Calculated properties

When TiN in P63/mmc, hexagonal is calculated with DFT (r2SCAN), the magnetic moment per atom is 0.00 μ_B/atom. We ran DFT (r2SCAN) on Ag2Pd2Lu3La2 in Cmmm, orthorhombic (remark: the magnetic order is undecided) and found that its magnetic moment per atom is 0.03 μ_B/atom.